Computed values

When a Ca_Hf-N_O pair in m-HfO2 is calculated with r2SCAN meta-GGA, the binding energy of the complex for Ca_Hf′′ + N_O^•••• ⇌ (Ca_Hf-N_O)^•• (energy cost of separating the pair) is 2.66 eV, the binding energy of the complex for Ca_Hf′′ + N_O^•• ⇌ (Ca_Hf-N_O)^× (energy cost of separating the pair) is 1.42 eV, the binding energy of the complex for Ca_Hf′′ + N_O^× ⇌ (Ca_Hf-N_O)′′ (energy cost of separating the pair) is 0.13 eV and the binding energy of the complex for Ca_Hf′′ + N_O′ ⇌ (Ca_Hf-N_O)′′′ (energy cost of separating the pair) is -0.75 eV.